Computed values

## SrGaTaO5 (C2/c)
r2SCAN results
effective mass of electrons: 0.73 m_0